Computed values

With r2SCAN, we obtain for In7MgSr2 (P-4m2, tetragonal) an electric field gradient V_zz at Sr of 1.87 ×10²¹ V/m², a Sr quadrupolar asymmetry parameter η_Q of 0.81, a Sr quadrupolar coupling constant C_Q (absolute value) of 13.8 MHz, a max. NQR freq. (Sr) of 2.17 MHz, an electric field gradient V_zz at Mg of -1.16 ×10²¹ V/m² and a Mg quadrupolar asymmetry parameter η_Q of 0.00. With r2SCAN, we obtain for Cr2ScB2 (I4/mmm, tetragonal) a second-order elastic constant C11 of 299 GPa, a second-order elastic constant C12 of 278 GPa, a second-order elastic constant C13 of 87.0 GPa, a second-order elastic constant C33 of 528 GPa, a second-order elastic constant C44 of 178 GPa and a second-order elastic constant C66 of 205 GPa. Calculations on Pt3W (Pmmn, orthorhombic) with r2SCAN yield an average net Bader charge per W atom of 1.43 e and an average net Bader charge per Pt atom of -0.48 e. Calculations on Sn2Ga9In (P4/mmm, tetragonal) with r2SCAN yield a volume-normalized absorption cross section of a small nanosphere in water (400–700 nm) of 3.4 μm²/μm³ and a volume-normalized absorption cross section of a small nanosphere in water (700–1350 nm) of 0.88 μm²/μm³. Calculations on K2B4O5(OH)4·H2O (P-1, triclinic) with r2SCAN yield a density of states effective mass for electrons of 0.61 m0, a conduction-band effective DOS at 300 K of 1.2e+19 cm^-3, an E_CB2 − E_CB1 of 1.70 eV, an effective mass of a hole (m*_h) of 37 m0, a hole density-of-states effective mass of 16 m0 and an effective density of states in the valence band at 300 K of 1.6e+21 cm^-3. Calculations on C4H12F6N10Si (P-1, triclinic) with r²SCAN+rVV10 yield a second-order elastic constant C24 of 9.5 GPa, a second-order elastic constant C25 of -5.6 GPa, a second-order elastic constant C26 of -2.6 GPa, a second-order elastic constant C34 of 16.3 GPa, a second-order elastic constant C35 of -7.4 GPa and a second-order elastic constant C36 of -4.9 GPa. Calculations on Rh2PaGd (P21/m, monoclinic) with r2SCAN yield a volume of 21.6 Å^3/atom. Calculations on SnInSb (P63mc, hexagonal) with r²SCAN+rVV10 yield a volume-normalized absorption cross section of a small nanosphere in water (400–700 nm) of 8.9 μm²/μm³ and a volume-normalized absorption cross section of a small nanosphere in water (700–1350 nm) of 2.1 μm²/μm³. Calculations on PbNaKF6 (P-31c, trigonal) with r2SCAN yield a per-atom electron population of the occupied F(2p) states of 5.6 and a normalized first moment of the occupied F 2p projected density of states about the VBM of -0.68 eV. With r²SCAN+rVV10, we obtain for C10H7Cu3I2N2S (C2/m, monoclinic) an average electron effective mass of 4.00 m0. With r2SCAN, we obtain for Sn3AgLa2 (Fmmm, orthorhombic) an unscreened Drude plasma frequency ħω_p of 2.47 eV, a minimum unscreened plasma energy over polarizations of 2.22 eV, a lowest bulk plasmon energy of 12.30 eV, a total solar absorptance of an opaque surface of 48 %, a visible light transmittance of a 10 nm film of 27 % and a width of the energy range where the principal components of Re ε differ in sign of 0.00 eV. With r2SCAN, we obtain for MgCa4B3N6 (Im-3m, cubic) a formation energy from the elements of -1.25 eV per atom. Calculations on mercury(I) perrhenate (P21/c, monoclinic) with r²SCAN+rVV10 yield a calculated E_gap of 2.94 eV. With r2SCAN, we obtain for ZrTl (P4/mmm) a per-atom electron population of the occupied Zr(4d) states of 3.1, an occupied Zr 4d band center relative to the Fermi level of -1.53 eV, a per-atom electron population of the occupied Tl(6s) states of 1.2, an occupied Tl 6s band center relative to the Fermi level of -7.20 eV, a per-atom electron population of the occupied Tl(6p) states of 2.2 and an occupied Tl 6p band center relative to the Fermi level of -2.77 eV. With r2SCAN, we obtain for the 119Sn Mössbauer parameters of Sn2GaV2 (Cmce, orthorhombic) a site-averaged isomer shift δ_IS (CaSnO3 or SnO2 reference) of 1.98 mm/s. With r2SCAN, we obtain for Sm2OSeF2 (P63/m, hexagonal) a splitting of the top two valence bands of 0.00 eV.